At the DFT-r2SCAN level, a (110) slab of Ta3W (Cmmm, #65) (top layer 2 Ta, then TaW) shows a work function Φ of 3.9 eV. At the DFT-r2SCAN level, a (20-1) slab of Ca6Al2O (C2/m, #12) (top layer 2 Ca, then Al) shows a work function Φ of 3.5 eV. At the DFT-r2SCAN level, the (111) surface of BaBi2O6 (Fddd) (ending in O over O, Ba and O) shows a work function Φ of 5.0 eV. According to DFT-r2SCAN, the (100) surface of SrIrIn2 (Cmcm) (ending in SrIrIn2 over SrIrIn2) has a work function Φ of 3.5 eV. At the DFT-r2SCAN level, the (111) surface of BaLaRh4 (F-43m) (ending in half a plane of Rh over La) shows a work function Φ of 2.6 eV. According to DFT-r2SCAN, the (001) surface of Nb5MoSn2 (P-4m2) (ending in half a plane of Mo over Nb2Sn) has a work function Φ of 4.1 eV. According to DFT-r2SCAN, the (0001) surface of rhombohedral B4C (R-3m) (ending in 3 B over C) has a work function Φ of 5.0 eV. At the DFT-r2SCAN level, a (110) slab of GdAl (Pbcm, #57) (top layer Gd, then Gd and Gd) shows a work function Φ of 3.1 eV. At the r2SCAN+rVV10 level, a (01-15) slab of Sn2TeSe (R3m, #160) (top layer a half-occupied layer of SnTe, then Se) shows a work function Φ of 4.7 eV. At the DFT-r2SCAN level, the (10-11) surface of Nb2Ru3Ge2 (R3m) (ending in half a plane of Ge over Ru, Nb, Ru, Ge and Ru) shows a work function Φ of 4.2 eV. According to DFT-r2SCAN, the (112) surface of CaCuAuSi2 (I-4m2) (ending in Si over CaCuAu) has a work function Φ of 4.3 eV. At the DFT-r2SCAN level, a (110) slab of Cu2HgSnSeS3 (Cm, #8) (top layer S, then Cu and S) shows a work function Φ of 6.2 eV. According to DFT-r2SCAN, the (001) surface of TaMnP (Pnma) (ending in Mn over P) has a work function Φ of 4.0 eV. At the DFT-r2SCAN level, a (100) slab of Gd3Co2Ge4 (C2/m, #12) (top layer Ge, then Gd) shows a work function Φ of 3.4 eV. According to DFT-r2SCAN, the (110) surface of Th2Ag (I4/mcm) (ending in half a plane of Ag over Th) has a work function Φ of 3.4 eV. According to DFT-r2SCAN, a (111) slab of C15 ZrZn2 (Fd-3m, #227) (top layer 3 Zn, then Zr) has a work function Φ of 4.7 eV. According to DFT-r2SCAN, a (01-12) slab of NiFe5O8 (R-3m, #166) (top layer a half-occupied layer of Fe, then NiFeO4) has a work function Φ of 4.3 eV. According to DFT-r2SCAN, a (001) slab of Ca2Rh5B4 (Fmmm, #69) (top layer 2 Rh, then Ca) has a work function Φ of 3.9 eV. At the DFT-r2SCAN level, a (111) slab of CsCl-type YAg (top layer Y, then Ag) shows a work function Φ of 2.6 eV. According to DFT-r2SCAN, a (10-10) slab of CaZn5 (P6/mmm, #191) (top layer a half-occupied layer of Zn, then 2 Zn) has a work function Φ of 4.2 eV. At the DFT-r2SCAN level, a (100) slab of Sr4Ti4O11 (Amm2, #38) (top layer Ti2O3, then 2 O) shows a work function Φ of 3.0 eV. At the DFT-r2SCAN level, a (101) slab of Er5Au2Bi (I4/mcm, #140) (top layer Er, then Er and Er) shows a work function Φ of 3.0 eV. At the DFT-r2SCAN level, a (100) slab of Zr5Sb3 (Pnma, #62) (top layer 2 Sb, then Zr) shows a work function Φ of 3.9 eV. At the DFT-r2SCAN level, a (101) slab of CeMg2Si2-type BaPd2As2 (top layer As, then BaPd) shows a work function Φ of 3.9 eV. According to DFT-r2SCAN, a (111) slab of FeGe2 (Fm-3m, #225) (top layer Ge, then Fe) has a work function Φ of 4.8 eV. According to DFT-r2SCAN, a (001) slab of T′-La2PdO4 (top layer a half-occupied layer of PdO2, then La) has a work function Φ of 5.1 eV. At the DFT-r2SCAN level, the (011) surface of Ce3B2N4 (Immm) (ending in half a plane of Ce over N) shows a work function Φ of 1.9 eV. According to DFT-r2SCAN, a (110) slab of ZrTi3N4 (Pm-3m, #221) (top layer a half-occupied layer of Ti2N2, then ZrTiN2) has a work function Φ of 2.9 eV. At the DFT-r2SCAN level, the (111) surface of ErCoC2 (Amm2) (ending in C over C and Er) shows a work function Φ of 3.9 eV. At the DFT-r2SCAN level, a (201) slab of Mn2FeB2 (P4/mbm, #127) (top layer B, then Mn) shows a work function Φ of 4.6 eV. At the DFT-r2SCAN level, a (101) slab of YbPb (P4/mmm, #123) (top layer YbPb, then YbPb) shows a work function Φ of 3.6 eV. According to DFT-r2SCAN, a (011) slab of Ti3B4 (Immm, #71) (top layer Ti, then B) has a work function Φ of 3.0 eV.